With hybrid DFT (HSE06), we obtain for ordered LiGa0.5Al0.5O2 [Pmn21, #31] a calculated least direct gap of 5.74 eV and a calculated band gap with spin-orbit coupling of 5.73 eV.
With hybrid DFT (HSE06), we obtain for NaLi2AgS2 [Ibam] a calculated least direct gap of 3.57 eV and a calculated band gap with spin-orbit coupling of 3.46 eV.